{"compound": "NaGdI4", "space_group": "P2/m", "method": "r2SCAN", "volume [Å³/atom]": 42}
{"compound": "HfNSc", "space_group": "P3m1", "method": "r2SCAN", "volume [Å³/atom]": 16}
{"compound": "BrInPb2Te2", "space_group": "P21/m", "method": "r2SCAN+rVV10", "volume [Å³/atom]": 33}
{"compound": "As2BeSi", "space_group": "P-4m2", "method": "r2SCAN", "volume [Å³/atom]": 19}
{"compound": "TiW2C3", "space_group": "P63/mmc", "method": "r2SCAN", "volume [Å³/atom]": 10}
{"compound": "Co7GeN", "space_group": "F-43m", "method": "r2SCAN", "volume [Å³/atom]": 10}
{"compound": "AlCu16Ge7PrS32Zn7", "space_group": "Cm", "method": "B3LYP", "volume [Å³/atom]": 20}
{"compound": "Pt2SnTe3", "space_group": "C2/m", "method": "r2SCAN", "volume [Å³/atom]": 25}
{"compound": "Co7F16Sr", "space_group": "Fm-3m", "method": "r2SCAN+U", "volume [Å³/atom]": 11}
{"compound": "NaP2S6Y", "space_group": "C2", "method": "r2SCAN+rVV10", "volume [Å³/atom]": 24}
{"compound": "H2O4Pb3", "space_group": "R3c", "method": "vdW-DF-cx", "volume [Å³/atom]": 18}
{"compound": "Gd3H2N3OSi", "space_group": "Cmc21", "method": "r2SCAN", "volume [Å³/atom]": 14}